{"formula": "SrRuZnP", "sg": "P4/nmm, tetragonal", "case": "(100) surface, 11.8-Å-thick slab", "xc": "HSE", "electron work function [eV]": 3.50}
{"formula": "WPd3Cu2", "sg": "P4/mmm, tetragonal", "case": "vanadium-for-tungsten substitution, on 1 of 4 sublattice sites", "xc": "HSE12s", "near-Fermi-level density of states (DOS, window half-width ≈ 0.4 eV) [states/eV per atom]": 0.427}